First-principles data

Q: What does HSE06 give for aluminum-site rhodium in rhombohedral LaAlO<sub>3</sub>?
A: The lowest stable charge is -2 e.

Task: estimate the r2SCAN with HSE06 band edges result for a palladium interstitial in YAG (Y<sub>3</sub>Al<sub>5</sub>O<sub>12</sub>) (remark: a lower state may be missing; a further charge may be stable).
Answer: lowest stable charge 0.00 e

Task: estimate the r2SCAN with HSE06 band edges result for a gold interstitial in rhombohedral AlF<sub>3</sub> (remark: a lower state may be missing; the guest may have taken a host atom's site).
Answer: lowest stable charge -1 e

Task: estimate the r2SCAN with HSE06 band edges result for aluminum-site bismuth in Al<sub>8</sub>SbAs<sub>7</sub> in F-43m, #216 (ordered alloy, 16e site, 4 As neighbours at a mean 2.48 Å).
Answer: lowest stable charge 0.00 e

Q: What does r2SCAN with HSE06 band edges give for scandium-site ruthenium in cubic Sc<sub>2</sub>O<sub>3</sub> (at the 8a Wyckoff position with 6 O nearest neighbours, average distance 2.12 Å) (remark: a charge may not be stable; a further charge may be stable)?
A: The lowest stable charge is -4 e.

Task: estimate the HSE06 result for gallium-site strontium in GaSb (remark: not checked against measurements).
Answer: lowest stable charge -1 e

Q: What does DD-RSH-CAM give for molybdenum-site strontium in 3R-MoS<sub>2</sub> in R3m, #160 (remark: a further charge may be stable; a charge may not be stable)?
A: The lowest stable charge is -2 e.